DFT results

r2SCAN+rVV10 gives the reaction SnH2* → Sn* + H2(g) (elimination from an adsorbed fragment; the group's H leaves with one of its own H atoms) bridging neighbouring atoms of two dimers in one row (Ge and Ge) on otherwise hydrogen-covered silicon (001)-(2×1) surface with a germanium top layer (2.36 nm² surface cell) a TS distance between the two H atoms that become bonded of 1.39 Å, a R(Sn-H) in the transition-state geometry, shorter of the two bonds broken of 1.78 Å, a TS bond length of the longer of the two Sn–H bonds that are cleaved of 1.92 Å and a lower bound on the imaginary frequency of the transition state of 1223 cm^-1.
r2SCAN+rVV10 predicts that the reaction SiH3* + H* → SiH2* + H2(g) (elimination from an adsorbed fragment; the group's H leaves with the other site's H) at the two atoms of one dimer (Si-SiH3 and Si-H) on hydrogen-passivated (2×1) reconstruction of the silicon (001) surface, outside the reaction site (2.36 nm² surface cell) has a TS distance between the two H atoms that become bonded of 0.79 Å, a R(Si-H) in the transition-state geometry, shorter of the two bonds broken of 2.38 Å, a TS bond length of the longer of the two Si–H bonds that are cleaved of 2.41 Å and a lower bound on the imaginary frequency of the transition state of 331 cm^-1.
r2SCAN+rVV10 gives the reaction O-H* + SiH2(NEt2)2 → O-SiH(NEt2)2* + H2 (SiH2(NEt2)2 = bis(diethylamino)silane) on amorphous SiO2 with 4.1 OH per nm² (1.45 nm² cell) (remark: one patch of a glass that a learned potential made; the slab has a lower form) a H-H separation at the saddle point (bond formed in the reaction) of 1.08 Å, a dTS(Si–O) of the bond formed in the reaction of 1.93 Å, a dTS(O–H) of the bond cleaved in the reaction of 1.15 Å, a dTS(Si–H) of the bond cleaved in the reaction of 1.68 Å and a lower bound on the imaginary frequency of the transition state of 1096 cm^-1.